When P5N5Cl10 (P1) is calculated with r²SCAN+D4, the lattice energy is 116.3 kJ/mol. We ran DFT-r2SCAN on CsZnScSe3 (Cmcm) and found that its D_calc is 4.70 g/cm3 and its cohesive energy is 3.85 eV/atom. We ran DFT-PBE on BeSiN2 (beryllium silicon nitride) (P21/m) and found that its theoretical minimum direct energy gap is 3.19 eV. We ran DFT-r2SCAN on Ba2HgH6 (Fm-3m) and found that its total magnetic moment per atom is 0.00 Bohr magnetons per atom. When LiSr2AlGe2 (Pmmn) is calculated with DFT-r2SCAN, the D_calc is 3.88 g/cm3, the cohesive energy is 3.35 eV/atom and the electronic density of states at the Fermi level N(E_F) is 0.139 per eV per atom. We ran r²SCAN+U+rVV10 on Fe2O3·H2O (P2/c) and found that its theoretical minimum direct energy gap is 2.29 eV. When La2Ir2Zn (P4/mbm) is calculated with DFT-r2SCAN, the D_calc is 10.66 g/cm3, the energy above the lowest-energy combination of other phases is 158 meV atom⁻¹, the cohesive energy is 5.28 eV/atom and the electronic density of states at the Fermi level N(E_F) is 0.25 per eV per atom. When MgAu8Sb (P4/m) is calculated with r²SCAN+rVV10, the E_form is -0.12 eV/atom.